Calculated properties

At the the study of doping limits (r²SCAN+rVV10, against HSE06's band edges) level, LiCuIn2Te4 (space group I-4, No. 82) shows an n-type Fermi-level pinning position below the conduction band edge of 0.53 eV, a p-type doping limit relative to the valence band maximum of 0.08 eV and a lower of the n-type and p-type doping limits of 0.08 eV.
At the the study of doping limits (r²SCAN, against HSE06's band edges) level, CdZnSi2As4 (space group I-4) shows an n-type Fermi-level pinning position below the conduction band edge of 0.40 eV and a p-type doping limit relative to the valence band maximum of -0.09 eV.
At the the study of doping limits (r²SCAN, against HSE06's band edges) level, delafossite copper scandium oxide (space group R-3m, No. 166) shows an n-type Fermi-level pinning position below the conduction band edge of 1.68 eV and a p-type doping limit relative to the valence band maximum of -0.48 eV.
According to the study of doping limits (r²SCAN, against HSE06's band edges), Cd4ZnO5 (space group R3m, No. 160) has an n-type Fermi-level pinning position below the conduction band edge of -2.11 eV, a p-type doping limit relative to the valence band maximum of 0.78 eV and a lower of the n-type and p-type doping limits of -2.11 eV.
At the the study of doping limits (r²SCAN, against HSE06's band edges) level, CaSi7P10 (space group P1, No. 1) shows an n-type Fermi-level pinning position below the conduction band edge of -0.09 eV.
According to the study of doping limits (r²SCAN, against HSE06's band edges), Cu3VSe2S2 (space group Cmm2, No. 35) has an n-type Fermi-level pinning position below the conduction band edge of -0.01 eV, a p-type doping limit relative to the valence band maximum of -0.60 eV and a larger of the n-type and p-type doping limits of -0.01 eV.
According to the study of doping limits (r²SCAN+rVV10, against HSE06's band edges), CdBe4Te5 (space group I-4m2, No. 119) has an n-type Fermi-level pinning position below the conduction band edge of 1.00 eV, a p-type doping limit relative to the valence band maximum of -0.83 eV and a lower of the n-type and p-type doping limits of -0.83 eV.
According to the study of doping limits (r²SCAN, against HSE06's band edges), BaRh2Si9 (space group C2/c, No. 15) has an n-type Fermi-level pinning position below the conduction band edge of -0.70 eV, a p-type doping limit relative to the valence band maximum of -0.41 eV and a lower of the n-type and p-type doping limits of -0.70 eV.